DFT results

| formula | symmetry | functional | remark | bulk over shear modulus | longitudinal sound speed [km/s] | transverse sound speed [km/s] | mean sound speed [km/s] | Debye temperature [K] | minimum lattice thermal conductivity [W/(m K)] |
|---|---|---|---|---|---|---|---|---|---|
| O₄TaTi | #14 | r²SCAN+U | - | 2.13 | 7.20 | 3.87 | 4.32 | 571 | 1.6 |
| fluornatrocoulsellite (AlCaF₁₄Mg₃Na₃) | - | r²SCAN | - | 1.65 | 6.82 | 3.95 | 4.38 | 573 | 1.6 |
| ZrOsGe | P-62m | r²SCAN | metallic, and in good metals electrons carry most of the heat | 2.03 | 5.47 | 2.98 | 3.33 | 388 | 0.98 |
| Sc2HfRh3Si3 | Amm2 | r²SCAN | metallic, and in good metals electrons carry most of the heat | 1.94 | 6.19 | 3.42 | 3.81 | 453 | 1.2 |